Computed values

r2SCAN+rVV10 with HSE06 band edges run on PtSi (100) [Pnma]/Pd3P2S8 (0001) [P-3m1] (remark: this method failed a lab check: a barrier's change between two metals on one substrate) finished: electron barrier = 0.636 eV, hole barrier = 1.89 eV
r2SCAN+rVV10 with HSE06 band edges run on TiN (100) [Fm-3m]/SrHBr (001) [P4/nmm] (remark: this method failed a lab check: a barrier's change between two metals on one substrate) finished: electron barrier = 0.454 eV, hole barrier = 4.32 eV